crystal; case; functional; remark; Gibbs energy of the product complex relative to the separated reactants (25 °C) [kJ/mol]
breaking of the Si-Si bond in SiH2(NH2)-SiH3 by OH⁻ in water (silicon-rich nitride modelled as a cluster); 3 further explicit waters, etchant at 1 mol/L, associative path; ωB97M-V/SMD//B3LYP-D4; this method missed its lab check; -98.8
aqueous cleavage of the Ti-N bond of Ti(OH)3-NHTi(OH)3 (a cluster model of the oxidised surface of a nitride of Ti) by two HF; 3 further explicit waters, etchant at 1 mol/L, its parts already together, a path on which the metal first binds the new group; PBE0-D3(BJ)/SMD//B3LYP-D4; "this method missed its lab check; includes the metal's uptake of water; the metal may hold too few waters; forms with a further bridge, which can be much lower, were left out"; -147.8
the aqueous cleavage of the Si-C bond of SiF3-CH2CH2SiH3 (a cluster model of SiC or SiCO) by HF2⁻; 3 further explicit waters, etchant at 1 mol/L, associative path; LC-ωPBE-D3(BJ)/SMD//B3LYP-D4; this method missed its lab check; -90.3
the aqueous cleavage of the B-O bond of B(OH)2-OSi(OH)3 (a cluster model of borosilicate glass) by HF; 6 further explicit waters, etchant at 1 mol/L, associative path; PBE0-D3(BJ)/SMD//B3LYP-D4; this method missed its lab check; 12.7
the aqueous cleavage of the Si-N bond of Si(OH)3-NHSiH3 (a cluster model of silicon nitride) by F⁻; 2 further explicit waters, etchant at 1 mol/L, associative path; PBE0-D3(BJ)/SMD//B3LYP-D4; this method missed its lab check; -14.8
reaction Si(OH)3-SiH2F + HF (Si-Si cleavage, aqueous, Si cluster model); 3 further explicit waters, etchant at 1 mol/L, associative path; DLPNO-CCSD(T)/CBS//B3LYP-D4 plus ωB97M-V/SMD solvation; this method missed its lab check; -123.3
scission of the Si-N bond of Si(NHSiH3)F2-NHSiH3 (a Si3N4 model cluster) by H2PO4⁻ in aqueous solution; 3 further explicit waters, etchant at 1 mol/L, associative path; PBE0-D3(BJ)/SMD//B3LYP-D4; this method missed its lab check; -34.2
attack of HF2⁻, accompanied by NH4⁺, that cleaves the Si–O bond of Si(OSiH3)(OH)2-OH (a molecular model of SiO2) in water; 3 further explicit waters, etchant at 1 mol/L, its parts already together, associative path; ωB97M-V/SMD//B3LYP-D4; this method missed its lab check; 9.5
the aqueous cleavage of the B-O bond of B(OH)2-OSi(OH)3 (a cluster model of borosilicate glass) by water; 2 further explicit waters, in pure water, associative path; PBE0-D3(BJ)/SMD//B3LYP-D4; this method missed its lab check; 4.4
the aqueous cleavage of the Si-N bond of SiF3-N(SiH3)2 (a cluster model of silicon nitride) by H3PO4 with H3O⁺; 3 further explicit waters, etchant at 1 mol/L, its parts already together, associative path; ωB97M-V/SMD//B3LYP-D4; this method missed its lab check; 2.3
reaction Si(OH)3-SiH2SiH3 + HF (Si-Si cleavage, aqueous, Si cluster model); 3 further explicit waters, etchant at 1 mol/L, associative path; ωB97M-V/SMD//B3LYP-D4; this method missed its lab check; -110.2
the aqueous cleavage of the Ti-O bond of Ti(OH)3-OTi(OH)3 (a cluster model of TiO2) by two HF; 3 further explicit waters, etchant at 1 mol/L, its parts already together, a path on which the metal first binds the new group; ωB97M-V/SMD//B3LYP-D4; "this method missed its lab check; includes the metal's uptake of water; the metal may hold too few waters; forms with a further bridge, which can be much lower, were left out"; -49.4
scission of the Si-N bond of Si(OH)3-NHSiH3 (a Si3N4 model cluster) by HF2⁻ in aqueous solution; 4 further explicit waters, etchant at 1 mol/L, associative path; LC-ωPBE-D3(BJ)/SMD//B3LYP-D4; this method missed its lab check; -30.2
the aqueous cleavage of the Si-H bond of SiH2(SiH3)-H (a cluster model of silicon) by acid hydrolysis with H3O⁺; 3 further explicit waters, etchant at 1 mol/L, direct path with no adduct; ωB97M-V/C-PCM//B3LYP-D4; "this method missed its lab check; a structure keeps a stray imaginary mode; probably too high, as the hydronium must stay beside the bond"; 1.5
Si–Ge bond cleavage in SiH2(GeH3)-GeH3 (a cluster model of SiGe) by F⁻ in aqueous solution; 6 further explicit waters, etchant at 1 mol/L, associative path; LC-ωPBE-D3(BJ)/SMD//B3LYP-D4; this method missed its lab check; -14.8
aqueous cleavage of the Ga-O bond of Ga(OH)2(H2O)-OZn(OH)(H2O)2 (a cluster model of an oxide of In, Ga, Zn or Sn, such as IGZO or ITO) by HF2⁻; 3 further explicit waters, etchant at 1 mol/L, a path on which the metal first binds the new group; ωB97M-V/C-PCM//B3LYP-D4; "this method missed its lab check; includes the metal's uptake of water; the metal may hold too few waters; forms with a further bridge, which can be much lower, were left out"; -26.5
HF attack on a Si(OH)2F-OSi(OH)3 cluster representing SiO2 with Si–O bond rupture in aqueous medium; 6 further explicit waters, etchant at 1 mol/L, associative path; LC-ωPBE-D3(BJ)/SMD//B3LYP-D4; this method missed its lab check; 20.1
F⁻-induced Si-N bond rupture with NH4⁺ present in the Si(CH3)(OH)2-NHSiH3 cluster model of SiCN in aqueous media; 3 further explicit waters, etchant at 1 mol/L, its parts already together, associative path; PBE0-D3(BJ)/SMD//B3LYP-D4; this method missed its lab check; -11.4